crystal  space group  system  theory  remark  formation energy [eV per atom]
rhombohedral Ba₄Se₃  #166  -  PET-OMat-S (machine-learned potential)  -  -1.71
hexagonal CoGe  #194  input structure: wurtzite (B4)  LDA  doubtful: it includes the strain energy of another functional's geometry  0.20
TaV2C2  R-3m  -  PBEsol  -  -0.57
trigonal Hf₄SSe₉V  #156  -  rVV10  -  -1.15
rhombohedral CW₂Zn  #166  -  vdW-DF  -  0.15
tetragonal MoRu₃Ti₄  #123  -  PBEsol  -  -0.58
tetragonal Mo₄NbW₂  #107  -  r2SCAN  -  -0.04
tetragonal Al₄CoPtRu₂  #99  -  HSE06  doubtful: it includes the strain energy of another functional's geometry  -0.85
trigonal Ga₄NP₃  #156  -  HSE06  doubtful: it includes the strain energy of another functional's geometry  -0.32
tetragonal Cu₂GaInS₄  #121  -  SCAN  doubtful: it includes the strain energy of another functional's geometry  -0.67
monoclinic Cs₂Se₃SnTeZn  #8  -  HSE06  -  -0.89
tetragonal Rh₃Ru₄  #139  -  PET-OMat-S (machine-learned potential)  -  0.04
Zn5CdSnO8  Immm  -  PBEsol  -  -1.36
orthorhombic BiS₃Sc₄  #47  -  MACE-MPA-0 (machine-learned potential)  -  -1.46
TiRu2Al5  Cm  -  AM05  doubtful: it includes the strain energy of another functional's geometry  -0.30
trigonal C₅MoSi₂Ta₂  #156  P3m1 chemical order, 36% hetero-pairs  PET-OMAD-S (machine-learned potential)  -  0.13
TaMoRuIr5  Pmm2  -  PBEsol  -  -0.45
tetragonal PdSb₃Sr  #107  -  r2SCAN+rVV10+SOC  -  -0.55
rhombohedral Ga₃GeRh₄  #146  -  PBEsol  -  -0.63
orthorhombic MoNiO₆Te  #18  -  r2SCAN+rVV10  not the ground state  -1.59
trigonal Fe₂NbO₉Sr₃  #164  -  PBEsol  -  -2.46
tetragonal MnRuSi₄  #123  -  WC  doubtful: it includes the strain energy of another functional's geometry  -0.41
orthorhombic Se₅Ta  #63  -  mBEEF  doubtful: it includes the strain energy of another functional's geometry  -0.30
orthorhombic CsKMgPb  #38  -  r2SCAN  -  -0.23